Calculated properties

## amorphous In-Ga-Zn oxide (In:Ga:Zn = 1:3:2), 10 non-hydroxyl O atoms (those within 4 Å of the defect) at interstitial H (charge -1; as a hydroxyl; nearest metals Ga at 2.3 Å, Zn at 2.5 Å, Zn at 3.0 Å, In at 3.2 Å and Zn at 3.4 Å)
r²SCAN results
remark: not checked against measurements; a learned potential made the glass; metals trap two of the electrons, and in HSE06 such forms are almost never as stable as charge +1; without the cell's charged background, about 0.2 eV higher per unit of positive charge
mean initial-state O 1s binding-energy shift (relative to the same atoms without the defect): 0.00 eV